compound, system, functional, remark, result
Ni_Al substitution at the Σ3 (112)[1-10] STGB in CsCl-type RuAl, solute coverage 2.29 atoms/nm², r2SCAN + Landauer transport, "this method missed its lab check on pure metals' clean boundaries; a lower, rearranged form isn't counted; may not be converged", impurity-induced excess boundary resistance (resistance × area) 0.264 fΩ m²; specific resistance (resistance × area) 0.919 fΩ m²; electron reflection coefficient R (mean) 55.7 %; Landauer G/A 0.6059 ×10¹⁵ S/m²
alpha-quartz SiO2, "Cu-on-Si substitution, global-minimum configuration found for each charge state", hybrid DFT (HSE06), not checked against measurements, relaxation volume in charge state -1 with the Fermi level at the valence band maximum 7.8 Å^3; Ω_rel for q = -1 with EF at the conduction-band minimum -9.0 Å^3
bare (111)-oriented rhodium surface, "surface Rh atom (bonded to 9 Rh, and to F of the adsorbate; level with the adsorbate-free surface's top heavy atom; one of 7 alike) beside the adsorbed product of the step MoF6 → MoF5* + F*, adsorbed at a surface density of 1.01 × 10¹⁴ per cm²", r2SCAN+rVV10, the product may have lower forms, shortest Rh–Rh bond length 2.63 Å; maximum bond distance r_max(Rh–Rh) 2.78 Å; interatomic distance of the Rh-F bond (substrate to adsorbate) 2.27 Å
H12Si108 model of a-Si:H with 10% H, "reaction Si-Si + NH3 → Si-NH2 + H-Si of one molecule with one Si-Si bond, at one representative 2.36 Å bond, attacked Si coordinated to 4 Si, leaving Si coordinated to 4 Si at 88°, 102° and 111° to that bond", transition-state theory on r2SCAN+rVV10, "not checked against measurements; a learned potential made the glass; other bonds change too; includes the molecule's move from another atom, where it may react more easily; a higher saddle may lie on the way; no tunnelling or back reaction", "log10 of the pre-exponential factor in s⁻¹ at 25 °C, including the zero-point contribution 17.1; log₁₀ k (k in s⁻¹, from the reactant complex, 400 °C) -0.1; log10 of the pre-exponential factor in s⁻¹ at 400 °C, including the zero-point contribution 15.1; log₁₀ k (k in s⁻¹, from the reactant complex, 900 °C) 5.9; log10 of the pre-exponential factor in s⁻¹ at 900 °C, including the zero-point contribution 14.6"
gas-phase dissociative ionization e⁻ + BH(NEtMe) → B(NEtMe) + H⁺ + 2 e⁻, -, ωB97M-V//ωB97X-D3(BJ), not checked against measurements, thermodynamic threshold energy at 0 K 16.31 eV
"capacitor stack at 0 V (film: wurtzite AlN (0001), both electrodes: Ti (0001))", "8 cation planes thick, hcp Ti strained to fit the film, single domain, planes counted from the interface that the polarization points away from", r2SCAN+rVV10, not checked against measurements; the electrode is strained by up to 5.9%; an interface reacted, out-of-plane polar displacement of cations relative to anions in cation layer 1 3.19 Å; out-of-plane polar displacement of cations relative to anions in cation layer 2 0.59 Å; out-of-plane polar displacement of cations relative to anions in cation layer 3 0.60 Å; out-of-plane polar displacement of cations relative to anions in cation layer 4 0.60 Å; out-of-plane polar displacement of cations relative to anions in cation layer 5 0.60 Å; out-of-plane polar displacement of cations relative to anions in cation layer 6 0.60 Å
Ge(100)-(2×1)-H phase with all dimers doubly occupied as H–Ge–Ge–H, "band of the Ge-H stretch of GeH bonded to three Ge (2 modes per cell) at the reacting site after the step Ge-H* + MoO2Cl2 → Ge-MoO2Cl* + HCl, 1.3 nm² supercell", DFT-PBEsol, "not checked against measurements; the product may have lower forms; rough, from few k-points", in-plane IR intensity per cell (x + y) 95 km/mol
substitutional Al on Ni sites at the Σ27 (1 -4 1)/(-11 -4 5) asymmetric grain boundary (35.4°) of CsCl-type NiAl, "most stable configuration found, antisite areal density 3.83 nm⁻²", RPBE, not checked against measurements, mean segregation energy E_seg per antisite atom referenced to a substitutional site in bulk NiAl (negative = favorable) -1.31 eV
clean a-InGaZnO4 slab, "C atom (in C2H8NSi; bonded to 3 H and N; C-N 1.48 Å) of reacted SiH3(NMe2) (split into C2H8NSi (on O and Zn) and H (on Ga)), adsorbed at a surface density of 0.86 × 10¹⁴ per cm²", r2SCAN+rVV10, "one small patch, and a learned potential made the glass; other products may be lower", interatomic distance between bonded C and H atoms 1.09 Å; height above the topmost non-hydrogen atom of the adsorbate-free surface 0.7 Å
gas-phase abstraction Ir(MeCp)(chd) + O → Ir(cyclo[C(CH2)CHCHCHCH])(chd) + OH, "chd: 1,3-cyclohexadiene", ωB97X-D3(BJ), -, standard entropy of activation at 298 K (p° = 1 bar) on the triplet surface with respect to infinitely separated reactants -118.9 J/(mol K); zero-point component of ΔH‡ for the S = 1 pathway vs. separated reactants -13.7 kJ/mol
isolated Mo adatom on Nb(100), -, r2SCAN+rVV10, -, "adatom–Nb bond length (shortest) at the most stable site 2.54 Å; adsorption height at the most stable site, measured from the clean surface's topmost atom 1.49 Å; q_Bader at the most stable adsorption site -0.74 e; adatom local spin magnetic moment, magnitude, by Hirshfeld analysis at the energetically most favorable site 0.00 Bohr magnetons"
splitting of Al(CH3)F2* into AlF2* + CH3* on the mixed aluminum/iridium-terminated IrAl(110) surface, -, r2SCAN+rVV10//rev-vdW-DF2, "the same calculation in rev-vdW-DF2 missed its lab check; an earlier saddle may be higher; only an estimate, as no saddle converged", "ETS − EIS, with the adsorbed reactant as initial state 0.10 eV; transition-state level on the energy profile, with the gas-phase reactant as zero -2.21 eV"